DFT results

compound & system & functional & result \\
\hline
t-ZrO$_2$:Ga (P42/nmc) with 6.25% Ga on the cation sublattice and 1.56% charge-compensating V_O on the O sublattice & lattice-matched to the polar phase's (001) plane under -1% biaxial strain, own minimum-energy orientation, cation disorder from a single Zr$_{30}$Ga$_2$O$_{63}$ SQS & r²SCAN+rVV10 & mean Bader charge of Ga 1.99 e; mean Bader charge of Zr 2.69 e; mean Bader charge of O -1.34 e \\
wurtzite GaN with La on 8.33% of the cation sites & (0001) film at -3% biaxial strain, one quasi-random Ga44La4N48 cell & r²SCAN+rVV10 & mean Bader charge of Ga 1.66 e; mean Bader charge of La 1.83 e; mean Bader charge of N -1.67 e \\
t-Hf$_{0.5}$Zr$_{0.5}$O$_2$:Ga (P42/nmc) with 6.25% Ga on the cation sublattice and 1.56% charge-compensating V_O on the O sublattice & lattice-matched to the polar phase's (001) plane under -3% biaxial strain, own minimum-energy orientation, cation disorder from a single Hf$_{15}$Zr$_{15}$Ga$_2$O$_{63}$ SQS & r²SCAN+rVV10 & mean Bader charge of Ga 2.00 e; mean Bader charge of Hf 2.72 e; mean Bader charge of Zr 2.69 e; mean Bader charge of O -1.35 e \\
GaN (wurtzite), Gd content 16.7% of cation sites & (0001) film, in-plane biaxial strain -3%, a single quasi-random Ga$_{40}$Gd$_8$N$_{48}$ configuration & r²SCAN+rVV10 & mean Bader charge of Ga 1.65 e; mean Bader charge of Gd 1.88 e; mean Bader charge of N -1.68 e \\